DFT results

r2SCAN meta-GGA gives Hf at the Σ5 (001) twist boundary in face-centred cubic Cu (most stable site, one solute atom per 0.64 nm²) a minimum Hf-Cu distance from the solute of 2.69 angstrom, a Bader partial charge of the Hf impurity atom of 1.63 e and a Voronoi volume of the Hf solute of 14.2 Å^3.
r2SCAN meta-GGA gives an O atom (bonded to 3 In; 3.26 Å from the defect) at an O vacancy (charge +2; the missing O was bonded to 4 In; nearest metals In at 2.3 Å, In at 2.5 Å, In at 2.5 Å, In at 3.1 Å and In at 3.6 Å) in non-crystalline In–Ga–Zn oxide with [In]:[Ga]:[Zn] = 10:1:1 (remark: not checked against measurements; a learned potential made the glass; without the cell's charged background, about 0.2 eV higher per unit of positive charge; with the core hole its sign may differ) an initial-state ΔBE(O 1s) vs. the O mean in the defect-free film of -0.10 eV and an initial-state O 1s core-level binding energy shift relative to the same atom in the defect-free structure of 0.17 eV.
r2SCAN+rVV10 gives NH2 on a graphite(0001) slab (coverage 0.77 per nm², intact) a shortest nonbonded N···C distance between adsorbate N and surface C of 2.99 angstrom and a maximum change in N–H bond length upon adsorption of 0.001 angstrom.
RPBE//rev-vdW-DF2 gives SiHCl3(ads) → SiHCl2(ads) + Cl(ads) on NbSi2(10-12) (Si termination, Br precoverage 6.5 nm⁻²) (1.53 nm² cell) (remark: not checked against measurements; the surface itself rearranges) a reaction energy with each species adsorbed separately of 1.82 eV.
LAK on r2SCAN geometries predicts that an O atom (bonded to 1 Ga and 2 Zn; 3.47 Å from the defect) at interstitial H (charge -1; as H on metal; nearest metals Zn at 1.6 Å, Zn at 1.7 Å, Ga at 2.5 Å, Zn at 2.9 Å and Zn at 2.9 Å) in non-crystalline Ga-Zn oxide of metal composition Ga:Zn = 1:2 (remark: such values missed their lab check; a learned potential made the glass; usually not the lowest form at this charge; includes a lasting rearrangement of the glass) has a NQCC C_Q for ¹⁷O of 4.42 MHz.
r2SCAN+rVV10 predicts that rock-salt GaN co-doped with 37.5 at.% Zn and 12.5 at.% Mo (cation basis) (stress-free, one quasi-random Ga24Zn18Mo6N48 cell) has an effective coordination number (ECN) of Ga of 5.2, a mean bond length around Ga of 2.079 angstrom, an effective coordination number (ECN) of Zn of 5.3, a mean bond length around Zn of 2.172 angstrom, an effective coordination number (ECN) of Mo of 4.2 and a mean bond length around Mo of 1.935 angstrom.
BEEF-vdW + harmonic transition-state theory on rescaled rev-vdW-DF2 geometries and vibrations gives inward diffusion of F at the Mo/Si-terminated tetragonal MoSi2(110) surface (1.9 F atoms/nm², from its most stable site on the surface to that 2.15 to 4.3 Å deep) (remark: not checked against measurements; rough, as the saddle is mainly a motion of other atoms; the saddle leads to a state with a displaced host atom) a log₁₀(k/s⁻¹) at 200 °C of -49.8, a log₁₀(k/s⁻¹) at 300 °C of -39.0 and a log₁₀(k/s⁻¹) at 400 °C of -31.5.
RPBE//rev-vdW-DF2 gives the elementary step Al(CH3)3Cl* + TiCl3* → Al(CH3)2Cl* + Ti(CH3)Cl3* on Al-terminated Al3Ti(110) (remark: the path's real top is probably higher; only an estimate, as no saddle converged) an activation energy relative to the separately adsorbed reactants of 0.08 eV.
harmonic transition-state theory on RPBE//rev-vdW-DF2 gives cyclo[C(CH)CHCHCHCH]* → cyclo[C(C)CHCHCHCH]* + H* on the Si-terminated HfSi(210) surface (b < c < a setting) a log10 of the forward rate constant in s⁻¹ at 200 °C of 5.2, a log10 of the forward rate constant in s⁻¹ at 300 °C of 6.6, a log10 of the forward rate constant in s⁻¹ at 400 °C of 7.6 and a log10 of the reverse rate constant in s⁻¹ at 300 °C, per site at unit coverages of 8.4.
ωB97M-V/SMD//B3LYP-D4 gives the third transition state in the aqueous cleavage of the Si-Si bond of SiF3-SiH2OH (a cluster model of silicon) by water (3 further explicit waters, in pure water, associative path; at this point: 2 H transfers) a net atomic charge of the silicon centre from intrinsic atomic orbitals of 2.14 e and a partial charge on the leaving silicon from intrinsic atomic orbital analysis of 0.08 e.
r2SCAN meta-GGA gives the Mn–B complex (Mn(Ga)–B(Ga)) in hexagonal GaN (charge +2, Cs symmetry, local vibrational mode: the highest of 8 found about its light atoms) a change in harmonic wavenumber when the defect's boron-11 atom is replaced by boron-10 of 30.9 cm⁻¹.
r2SCAN meta-GGA gives a freestanding [110]-oriented nanowire, 1.05 nm in diameter, of PtAl2 in #225 (21 atoms per repeat, as Al14Pt7, 300 K, current along the wire) (remark: not checked against measurements; partly reconstructed from the ideal cut) a ballistic conductance of 5.78 G₀, a Sharvin conductance per unit area of 0.520 ×10¹⁵ S/m², an area-normalized ballistic conductance relative to bulk of 0.584 and a conductivity ratio σ/σ_bulk assuming equal, constant relaxation times of 0.524.